CaLaAgTe3 (space group Cmcm, No. 63) was studied in PBEsol, where its E_form equals -1.20 eV/atom.
AuAg2In (space group P-3m1, No. 164) was studied in r²SCAN+rVV10, where its E_form equals 0.01 eV/atom.
Within r2SCAN, Rb8K4As3P (space group Imm2, No. 44) is found to have an E_form of -0.41 eV/atom.
ZnSnSbBi (space group R3m, No. 160) was studied in r2SCAN, where its E_form equals 0.02 eV/atom.
Within LDA, Ge6SnSe8 (space group R-3, No. 148) (remark: doubtful: it includes the strain energy of another functional's geometry) is found to have an E_form of -0.15 eV/atom.
Within PET-OMAD-S (machine-learned potential), MoW3Pt4 (space group Fmm2, No. 42) is found to have an E_form of -0.28 eV/atom.
Within PET-OMat-S (machine-learned potential), HfVZrCrN4 (space group Pmm2, No. 25) is found to have an E_form of -1.25 eV/atom.
Ta2Nb2CN (space group P3m1, No. 156) was studied in r2SCAN, where its E_form equals -0.81 eV/atom.
AgRh3Pt5 (space group Fmm2, No. 42) was studied in r2SCAN, where its E_form equals 0.05 eV/atom.
Within PBEsol, Ba2CrNbO6 (space group Fm-3m) (remark: not the ground state) is found to have an E_form of -2.86 eV/atom.
HfZr2Ni4Ge2Si2 (space group Immm, No. 71) was studied in PET-OMat-S (machine-learned potential), where its E_form equals -0.79 eV/atom.
Ag2In2STe2Se (space group C2, No. 5) was studied in PET-OMat-S (machine-learned potential), where its E_form equals -0.35 eV/atom.
Within BLYP, YRu2Zn2C (space group P4/mmm, No. 123) (remark: doubtful: it includes the strain energy of another functional's geometry) is found to have an E_form of -0.30 eV/atom.
BaSiGe (space group P213, No. 198) was studied in PET-OMAD-S (machine-learned potential), where its E_form equals -0.46 eV/atom.
Within PBEsol, In2Ga3P2Sb3 (space group Cm, No. 8) is found to have an E_form of -0.15 eV/atom.
Within r2SCAN, NaLiMnBr2Cl2 (space group Pm, No. 6) is found to have an E_form of -1.77 eV/atom.